| compound | space group | system | method | remark | Huang Rhys factor (charge -2, from the geometry of charge -3) | effective phonon energy (charge -2, along the -2/-3 configuration coordinate) [meV] | Huang Rhys factor (charge -3, from the geometry of charge -2) | effective phonon energy (charge -3, along the -2/-3 configuration coordinate) [meV] | emission width at 0 K (hole capture at charge -3) [eV] |
|---|---|---|---|---|---|---|---|---|---|
| quartz (SiO2) | P3221 | germanium-boron pair (Ge(Si)–B(Si)), total magnetization (μB): 1 for q = -2, 0 for q = -3, metastable minimum for q = -3 | HSE06 hybrid DFT | one charge is never the lowest (negative U); the pair isn't bound at some charges; an unsure charge correction; one vibration describes it poorly; such values missed their lab check | 43 | 39 | 35 | 63 | 0.58 |